DFT results

a-SiO₂ with an OH site density of 4.1 sites/nm², reaction O-[C4H12NSi]* + MoOF4 → O-MoOF3* + [C4H12NSi]F at a full inhibitor layer of bis(dimethylamino)dimethylsilane (bound by SiMe2(NMe2)2 + H* → SiC4H12N* + C2H7N; 2.1 per nm²), 10 Pa gas pressure, 1.45 nm² cell; transition-state theory on r2SCAN+rVV10 (remark: not checked against measurements; one patch of a glass that a learned potential made; the slab has a lower form; with estimated vibrations); log10 of the pre-exponential factor for the reaction from the adsorbed state in s⁻¹ at 400 °C 13.2; log10[k(400 °C)/s⁻¹] for the adsorbed precursor state reacting -2.2
Ru(0001) (clean surface), reaction Ru(chd)(CO)3 → C9H7O3Ru* + H* (by C-H scission; Ru(chd)(CO)3 = tricarbonyl(1,3-cyclohexadiene)ruthenium) at a full inhibitor layer of (dimethylamino)trimethylsilane (bound by SiMe3(NMe2) → SiC5H14N* + ½ H2; 1.9 per nm²), 10 Pa gas pressure, 1.57 nm² cell; transition-state theory on r2SCAN+rVV10 (remark: not checked against measurements; from a constrained structure, not a true saddle; the inhibitors move aside, over an unknown barrier; the top may be a constrained point on the way into the layer; with estimated vibrations); log10 of the pre-exponential factor for the reaction from the adsorbed state in s⁻¹ at 250 °C 12.1; log10[k(250 °C)/s⁻¹] for the adsorbed precursor state reacting 1.9